First-principles data

compound & symmetry & case & method & remark & result \\
\hline
Pb$_{2}$SSe & P3m1, No. 156 & - & PET-MAD-S 1.6 (machine-learned potential) & - & atomic volume 29 Å3/atom \\
InNiCuAg & P4/mmm, No. 123 & 2:2 superlattice & PBE & - & volumetric mass density 9.298 g/cm³; average nearest-neighbour interatomic distance 2.726 Å; cell length a 4.100 Å; cell length c 14.66 Å; mean nearest-neighbour (NN) distance of copper for a coordination number of 12 2.825 Å; mean nearest-neighbour (NN) distance of nickel for a coordination number of 12 2.775 Å \\
AgAuNb$_{2}$Sc$_{2}$ & Cm, No. 8 & - & PBE & - & cell length a 13.04 Å; unit cell dimension b 3.026 Å; cell length c 6.031 Å; volumetric mass density 8.326 g/cm³; average nearest-neighbour interatomic distance 2.965 Å; ∠(a, c) of the conventional cell 103.4 ° \\
HfZnO$_{3}$ & R-3c, No. 167 & - & MACE-MPA-0 (machine-learned potential) & - & atomic volume 12 Å3/atom \\
CuSrBaO$_{2}$Br & R3m, No. 160 & 1:1 superlattice & MACE-MPA-0+D3(BJ) (machine-learned potential) & - & ΔE$_{f}$ -2.2 eV atom⁻¹ \\
Nb1 P4 Re2 W1 & #25 & superlattice, 1/1 stacking & LDA & - & calculated E$_{g}$ 0.0 eV \\
Mo$_{2}$NbTaS$_{8}$ & Pm, No. 6 & 1:1 superlattice & r2SCAN & - & density of electronic states g(E) within roughly 0.4 eV on either side of the Fermi level 0.462 states/eV per atom \\
HgZnSTe & P3m1 & - & Stillinger-Weber (force field) & - & elastic tensor component C$_{44}$ 21.65 GPa; maximum zone-centre vibrational frequency of the computational cell 399.5 cm⁻¹ \\
MoWSi2C4 & P3m1 & 2 + 2 superlattice & LDA & - & volumetric mass density 7.068 g/cm³; average nearest-neighbour interatomic distance 1.914 Å; cell length a 3.069 Å; cell length c 22.11 Å; mean nearest-neighbour (NN) distance of molybdenum for a coordination number of 4 2.022 Å; mean nearest-neighbour (NN) distance of tungsten for a coordination number of 4 2.027 Å \\
Sb$_{2}$Se$_{2}$Te & - & 2D sheet, 2L, parallel orientation, Se eclipsing Se & PBE+D3(BJ) & - & adhesion energy between the two layers 0.432 J m-2 \\
PtInNb$_{6}$ & P-4m2, No. 115 & 2:2 superlattice & SevenNet-l3i5 (machine-learned potential) & - & atomic volume 18 Å3/atom \\
Sn$_{2}$NiFeTi$_{2}$ & P-4m2, No. 115 & 1:1 superlattice & PET-OMat-S (machine-learned potential) & - & bulk modulus B$_{0}$ 113 GPa \\
Cd3STe2 & Imm2 & - & PBEsol & - & ΔE$_{f}$ -0.4 eV atom⁻¹ \\
GST-124 (GeSb$_{2}$Te$_{4}$) & - & 2D sheet, 2L, parallel orientation, Te eclipsing Te & TPSS & doubtful & work function Φ 4.2 eV \\
Sr2NbTiO6 & P4/mmm & - & SevenNet-0 (machine-learned potential) & - & ΔE$_{f}$ -3.0 eV atom⁻¹ \\
B2CTe & - & sheet, two layers, parallel, B over Te & LDA & doubtful & work function Φ 3.4 eV \\
BiScSe$_{2}$Te & - & 2D sheet, 180°-twisted bilayer, Te-on-Sc stacking & PBE+D3(BJ) & doubtful & E$_{vac}$ − E$_{VBM}$ 6.2 eV \\
SnPdNiAu & P3m1, No. 156 & - & PBEsol & - & cell length a 3.990 Å; cell length c 5.132 Å; volumetric mass density 11.28 g/cm³; average nearest-neighbour interatomic distance 2.507 Å; mean nearest-neighbour (NN) distance of gold for a coordination number of 8 2.742 Å \\
InAlScYN$_{4}$ & Cm, No. 8 & 1:1 superlattice & MACE-MPA-0 (machine-learned potential) & - & atomic volume 12 Å3/atom \\
GeC$_{3}$ & P-4m2, No. 115 & - & PBE & - & atomic volume 9 Å3/atom \\
dibismuth triselenide (Bi$_{2}$Se$_{3}$) & - & 2D sheet, 180°-twisted bilayer, Se-on-Bi stacking & HSE06 & - & CBM depth below vacuum 4.9 eV \\
gallium monoselenide (GaSe) & - & 2D sheet, bilayer, 180° twist, Se above a hollow site & PBE+D3(BJ) & - & calculated E$_{g}$ 1.5 eV \\
hcp elemental ruthenium & - & - & PBEsol & - & (ρλ)_c 3.781 10⁻¹⁶ Ω m² \\
Pt$_{3}$Se$_{4}$Te$_{2}$ & - & 2D sheet, 2L, parallel orientation, Se eclipsing Se & LDA & doubtful & density of electronic states g(E) within roughly 0.2 eV on either side of the Fermi level 0.289 states/eV per atom \\